DFT results

compound & space group & case & method & remark & result & experiment \\
\hline
InRh$_6$Ir & P4/mmm & -1.5% uniaxial deformation along [001] & WC & - & density of states within about 0.2 eV of the Fermi level 0.910 states/eV per atom & - \\
Au$_4$Ge & I4/m & - & HISS+SOC & - & density of states within about 0.2 eV of the Fermi level 0.244 states/eV per atom & - \\
Pd$_2$Co$_4$Fe$_2$Mn & P3m1 & - & DFT-HSE06 & - & density of states within about 0.2 eV of the Fermi level 0.366 states/eV per atom; spin polarisation near the Fermi level -42.36 %; largest spin moment on one atom 3.602 μB & - \\
GaTa$_2$C MAX phase & P6$_3$/mmc & +1% (0001) biaxial strain & DFT-r2SCAN & - & density of states within about 0.2 eV of the Fermi level 0.382 states/eV per atom; energy relative to the unstrained cell 2.510 meV/atom; mean in-plane stress, positive in tension 2.695 GPa & - \\
Ru$_3$LiC & Pm$\bar{3}$m & - & DFT-r2SCAN & - & density of states within about 0.2 eV of the Fermi level 1.270 states/eV per atom; shear modulus (Hill average) 97.51 GPa; Young's modulus (Hill average) 255.0 GPa; elastic constant C11 456.4 GPa; elastic constant C12 102.8 GPa; elastic constant C44 63.99 GPa & - \\
PdNi2AgIn2 & Cmmm & - & LDA (VWN) & - & density of states within about 0.2 eV of the Fermi level 0.588 states/eV per atom & - \\
Hg$_2$RaP$_2$ & P$\bar{3}$m1 & - & r2SCAN+rVV10 & - & density of states within about 0.2 eV of the Fermi level 0.060 states/eV per atom & - \\
AsP & C2/m & at 0.5 gigapascals & DFT-HSE06 & - & density of states within about 0.2 eV of the Fermi level 0.153 states/eV per atom; mean Fermi velocity 13.21 10⁵ m/s & - \\
Heusler Co$_2$MnSi & Fm$\bar{3}$m & - & TPSS & - & density of states within about 0.2 eV of the Fermi level 0.303 states/eV per atom; mean Fermi velocity 5.138 10⁵ m/s; spin polarisation near the Fermi level 99.99 %; largest spin moment on one atom 2.933 μB & ordered moment = 3.57 μB (Heusler, for Mn) \\
Tl$_2$AgMnTe$_4$ & I$\bar{4}$2m & - & DFT (LDA) & - & density of states within about 0.2 eV of the Fermi level 0.394 states/eV per atom; spin polarisation near the Fermi level -39.09 %; largest spin moment on one atom 3.616 μB & - \\
Dy4SiSe3 & I4/mmm & - & DFT-PBEsol & doubtful: the run may have ended in a false, metastable or unconverged electronic or spin state & density of states within about 0.2 eV of the Fermi level 3.901 states/eV per atom; spin polarisation near the Fermi level -95.43 %; largest spin moment on one atom 4.653 μB & - \\
Mo$_3$Al & Fm$\bar{3}$m & - & SCAN & - & density of states within about 0.2 eV of the Fermi level 0.801 states/eV per atom; mean Fermi velocity 4.718 10⁵ m/s & - \\
Pd2Se & P63/mmc & on the lattice of Pd2Te & N12-SX & - & density of states within about 0.2 eV of the Fermi level 0.515 states/eV per atom & - \\
γ-SnCu$_3$ & Fm$\bar{3}$m & at 8 gigapascals & PBEsol+D3(BJ) & - & density of states within about 0.2 eV of the Fermi level 0.196 states/eV per atom; mean Fermi velocity 13.15 10⁵ m/s & - \\
Au2SnBi & R-3m & - & DFT-PBEsol & - & density of states within about 0.2 eV of the Fermi level 0.421 states/eV per atom; mean Fermi velocity 10.58 10⁵ m/s; energy relative to the Cm structure 55.50 meV/atom & - \\
MoCoNi2Si5 & Imm2 & - & WC & - & density of states within about 0.2 eV of the Fermi level 0.550 states/eV per atom & - \\
Al$_3$Rh$_3$Si & R$\bar{3}$m & - & DFT-r2SCAN & - & density of states within about 0.2 eV of the Fermi level 0.512 states/eV per atom; shear modulus (Hill average) 70.90 GPa; Young's modulus (Hill average) 188.7 GPa; elastic constant C11 310.9 GPa; elastic constant C12 147.8 GPa; elastic constant C13 112.1 GPa & - \\
Sn$_2$Ba & P6/mmm & - & DFT-r2SCAN & - & density of states within about 0.2 eV of the Fermi level 0.505 states/eV per atom; elastic constant C11 46.92 GPa; elastic constant C12 53.55 GPa; elastic constant C13 14.04 GPa; elastic constant C33 42.95 GPa; elastic constant C44 20.34 GPa & - \\
FeNi & R$\bar{3}$m & - & DFT-HSE06 & - & density of states within about 0.2 eV of the Fermi level 0.504 states/eV per atom; spin polarisation near the Fermi level -58.71 %; largest spin moment on one atom 3.234 μB & Fe0.5Ni0.5 (alloy, Fm-3m): ordered moment = 2.54 μB (single crystal, for Fe, 300 K, disordered, neutron scattering) \\
CaCu2Al & R-3m & on the lattice of BaCu2Al & DFT-r2SCAN & - & density of states within about 0.2 eV of the Fermi level 0.446 states/eV per atom; mean Fermi velocity 7.554 10⁵ m/s; shear modulus (Hill average) 17.22 GPa; Young's modulus (Hill average) 42.91 GPa; elastic constant C11 116.9 GPa; elastic constant C12 30.58 GPa & - \\
MoTiSnS$_6$ & P3m1 & - & r2SCAN+rVV10 & - & density of states within about 0.2 eV of the Fermi level 0.222 states/eV per atom & - \\
Hf3SSe3Te2 & P3m1 & - & rev-vdW-DF2 & - & density of states within about 0.2 eV of the Fermi level 0.239 states/eV per atom & - \\
ScAlSi2 & P-3m1 & - & HISS & - & density of states within about 0.2 eV of the Fermi level 0.191 states/eV per atom & - \\
PtCrRuV & Pmmm & - & DFT-r2SCAN & - & density of states within about 0.2 eV of the Fermi level 0.892 states/eV per atom; mean Fermi velocity 4.263 10⁵ m/s & - \\